N12 gives Zr4Co in #72 a density of states within about 0.2 eV of the Fermi energy of 1.377 states/eV per atom.
MS-PBEl predicts that the (100) Ag2Al surface in #129 (film thickness 5.7 Å) has a density of states within about 0.2 eV of the Fermi energy of 0.314 states/eV per atom.
r2SCAN gives the (100) ZrAu2 surface in #139 (film thickness 7.1 Å) a density of states within about 0.2 eV of the Fermi energy of 0.760 states/eV per atom.
r2SCAN predicts that the (11-20) surface of Ir3Pt in R-3m (8.2 Å film) has a density of states within about 0.2 eV of the Fermi energy of 1.182 states/eV per atom.
PBEsol predicts that the (100) BaMn2C2 surface in #139 (film thickness 8.9 Å) has a density of states within about 0.2 eV of the Fermi energy of 0.770 states/eV per atom, a spin polarisation near the Fermi level of -31.95 % and a maximum local spin moment of 1.410 μ_B.
TM predicts that the (10-11) Co2PdNi2 surface in #166 (film thickness 4.4 Å) has a density of states within about 0.2 eV of the Fermi energy of 1.104 states/eV per atom, a spin polarisation near the Fermi level of -70.93 % and a maximum local spin moment of 1.922 μ_B.
PBEsol predicts that SrLa2Sn2 in #127 has a density of states within about 0.2 eV of the Fermi energy of 0.782 states/eV per atom.
r2SCAN gives the (110) surface of Zr2TiNbN4 in P4mm (4.4 Å film) a density of states within about 0.2 eV of the Fermi energy of 0.573 states/eV per atom.
HSE06 predicts that a (110) slab of SrCa2Al (thickness: approx. 8 Å, indexing: ordered cell, substitution: La for outermost Ca) has a density of states within about 0.2 eV of the Fermi energy of 0.885 states/eV per atom.
HSE06 gives the (10-10) SrPd2In surface in #194 (film thickness 4.0 Å) (remark: doubtful) a density of states within about 0.2 eV of the Fermi energy of 0.454 states/eV per atom.
MVS predicts that YScSb2 in #164 has a density of states within about 0.2 eV of the Fermi energy of 0.134 states/eV per atom.
r2SCAN+rVV10 gives the (001) surface of Ni8Sn2Sb in Immm (10.9 Å film) a density of states within about 0.2 eV of the Fermi energy of 0.767 states/eV per atom.